| formula | system | theory | remark | harmonic vibrational frequency of the guest's highest mode with the glass atoms frozen [cm^-1] | 2nd highest harmonic frequency of the guest (host atoms fixed) [cm^-1] | harmonic wavenumber ν̃ of the 3rd highest guest mode in a rigid glass matrix [cm^-1] | 4th highest harmonic eigenfrequency of the guest with the glass immobilised [cm^-1] | 5th highest harmonic eigenfrequency of the guest with the glass immobilised [cm^-1] |
|---|---|---|---|---|---|---|---|---|
| glassy Si4O5N2 | one Cl2 molecule, at one cell's bottleneck, in a ring of 6 Si, 3 N and 3 O atoms, centred 1.85 Å from the nearest atom of the undisturbed glass, closest contact Cl to Si 2.66 Å, at the transition state | r2SCAN+rVV10 | a learned potential made the glass; for the intact gas, which may also react with the glass | 540 | 250 | 250 | 230 | 200 |